C4H11NO2 (space group P21/c), at 4.5 GPa | rVV10 (remark: doubtful: two programs disagree under rVV10) | electron effective mass: 1.20 m_e
orthorhombic CSe2 (space group Pbcn, orthorhombic), 6 GPa | HSE06+D3(BJ) | electron effective mass: 0.51 m_e